DFT results

Task: estimate the scalar-relativistic MP2 result for an isolated system of one neutral yttrium atom and one neutral niobium atom (lowest state found, E(AB) − E(A) − E(B)) (remark: not checked against measurements).
Answer: pair potential V(r) at r = 1.5 Å 17.07 eV and pair potential V(r) at r = 2 Å -1.769 eV

Task: estimate the scalar-relativistic CCSD(T) result for an isolated system of one neutral sulfur atom and one neutral bismuth atom (lowest state found, E(AB) − E(A) − E(B)) (remark: not checked against measurements; less sure, as one determinant describes the pair poorly).
Answer: pair potential V(r) at r = 0.5 Å 1930.2 eV

Task: estimate the scalar-relativistic MP2 result for an isolated system of one neutral nitrogen atom and one neutral gallium atom (lowest state found, E(AB) − E(A) − E(B)) (remark: not checked against measurements).
Answer: pair potential V(r) at r = 0.125 Å 10349.7 eV, pair potential V(r) at r = 0.15 Å 7455.1 eV, pair potential V(r) at r = 0.2 Å 4224.8 eV, pair potential V(r) at r = 0.25 Å 2637.5 eV, pair potential V(r) at r = 0.3 Å 1777.1 eV and pair potential V(r) at r = 0.35 Å 1243.3 eV

Q: What does scalar-relativistic r2SCAN give for an isolated system of one neutral bromine atom and one neutral bismuth atom (lowest state found, E(AB) − E(A) − E(B)) (remark: not checked against measurements; lacks spin-orbit coupling, which matters here)?
A: The pair potential V(r) at r = 1.1 Å is 170.9 eV, the pair potential V(r) at r = 1.2 Å is 113.2 eV, the pair potential V(r) at r = 1.3 Å is 75.79 eV, the pair potential V(r) at r = 1.4 Å is 50.81 eV, the pair potential V(r) at r = 1.5 Å is 33.73 eV and the pair potential V(r) at r = 1.6 Å is 21.93 eV.